PBEsol ΔSCF on r2SCAN+rVV10 geometries gives a surface Ga atom (bonded to 3 N, and to O of the adsorbate; 0.1 Å below the adsorbate-free surface's top heavy atom; one of 2 alike) beside reacted H2O2 (split into HO2 (on Ga) and H (on N)) on bare GaN(10-10) (coverage 1.01 per nm²) (remark: its lab check passed, but had no case like this; other products may be lower) a core-level Ga 2p3/2 binding-energy shift (relative to the substrate's own line) of 0.36 eV.

TASK predicts that an As vacancy near the interface of Al0.25Ga0.75As strained in-plane to the GaAs(001) lattice (6.4 Å into the GaAs from interface 1, at a site bonded to 4 Ga) (remark: one site in one model; a metastable level in HSE06; the defect moves or rebonds away from this site; not converged with the cell's size; the same calculation in HSE06 missed its lab check) has a transition level above valence band of GaAs (-1/-2) of 1.00 eV and a transition level above valence band of GaAs (-2/-3) of 0.57 eV.

LAK + Landauer transport gives C at the Σ17 (530)[001] symmetric tilt grain boundary in bcc W (interstitial, 3.42 solute atoms per nm²) (remark: the same calculation in r2SCAN missed its lab check on pure metals' clean boundaries; the solute changed the boundary's structure; may not be converged) a specific resistance added to the clean boundary's of -0.39 fΩ m², a specific resistance of 1.38 fΩ m², a mean electron reflection probability of 50.2 % and a Landauer conductance per area of 0.3649 ×10¹⁵ S/m².

DFT (r2SCAN) predicts that CW (space group P-6m2) (WC-type structure, under a constant hydrostatic pressure of 8 GPa, in shear on (0001) along [1-100], other stresses relaxed, stress and strain counted from the hydrostatic state) has a strain enthalpy (at 15.7% shear strain) of 232.6 meV/atom, a strain enthalpy (at 17.5% shear strain) of 277.1 meV/atom and a strain enthalpy (at 21% shear strain) of 355.9 meV/atom.